Computed values

compound; system; theory; remark; silicon 2p3/2 ionisation energy referred to the adsorbate-free surface's vacuum level after calibration against a single measured line [eV]; Si 2p3/2 relative binding energy (substrate line set to zero) [eV]
pristine p(2×2)-reconstructed Si(100) with buckled dimers; "surface Si atom (bonded to 3 Si, and to Pt of the adsorbate; 0.2 Å below the adsorbate-free surface's top heavy atom) beside intact adsorbed Pt(MeCp)Me3, adsorbed at an areal density of 0.85/nm²"; HSE06 ΔSCF on r2SCAN+rVV10 geometries; "its lab check passed, but had no case like this; partly dissociated, with a bond stretched by over 18%; at best metastable, as a reacted form is lower"; 103.94; -0.36